Ti3TaSn2(10-10) surface (space group P-3m1, No. 164), 16.1 Å film by GGA-PBEsol → γ_surf 1.87 J/m2
ScW(101) surface (space group P4/nmm, No. 129), 11.8 Å film by HISS (remark: doubtful: it includes the strain energy of another functional's geometry) → γ_surf 2.25 J/m2